Formula; Case; Theory; Remark; Result
bare Co(0001); "B atom (in BH2; bonded to 2 H, and to 3 Co of the surface) of the adsorbed product of the step BH3 → BH2* + H*, coverage 1.19 per nm²"; PBEsol ΔSCF on r2SCAN+rVV10 geometries; "not checked against measurements; the product may have lower forms"; work-function-corrected B 1s binding energy shift vs. B with 3 bonded H neighbours in BH3 vapour (Φ of the adsorbate-free surface added) -4.67 eV
AlN(10-10) (clean surface); B atom (bonded to 3 F, and to N of the surface) of intact adsorbed BF3, coverage 1.08 per nm²; r2SCAN ΔSCF on r2SCAN+rVV10 geometries; "not checked against measurements; at best metastable, as a reacted form is lower; a bond of the surface opens"; "ΔBE(B 1s) vs. gas-phase BF3 (reference B bonded to 3 F) -3.74 eV; B 1s initial-state shift vs. B bound to 3 F in BF3(g) -0.78 eV; B 1s final-state shift (screening part only) vs. B bonded to 3 F in BF3(g) -2.96 eV"
h-boron nitride; V_B–Mg_B, at the measured lattice, charge -2, atom: B with 4 N at 1.54 to 1.63 Å, 1.6 Å from the defect; r2SCAN ΔSCF; such values missed their lab check, which had only other elements; "change in boron 1s binding energy from its perfect-crystal value -1.61 eV; initial-state component of the boron 1s XPS chemical shift, referenced to the defect-free host -1.55 eV; final-state term of the B 1s CLS (referenced to the defect-free bulk) -0.06 eV"